Computed values

bond scission of adsorbed SiHF₃ that gives SiF₃* and H* on ruthenium (0001) / optB88-vdW//rev-vdW-DF2 (remark: not checked against measurements) / reaction energy (each species adsorbed separately): -1.30 eV
the reaction MoOCl4* + AlH2* → MoOCl3* + AlH2Cl* on Mo(110) / optB88-vdW//rev-vdW-DF2 (remark: this method puts whole depositions too far uphill) / reaction energy (each species adsorbed separately): -0.87 eV